Q: What does r2SCAN give for defect chalcopyrite CdAl2S4 in I-4?
A: The electron occupation of the 4d subshell per cadmium atom is 10, the occupied Cd 4d band centre relative to the VBM is -7.26 eV, the electron occupation of the 3p subshell per aluminum atom is 1.6, the electron occupation of the 3p subshell per sulfur atom is 4.9 and the occupied S 3p band centre relative to the VBM is -1.81 eV.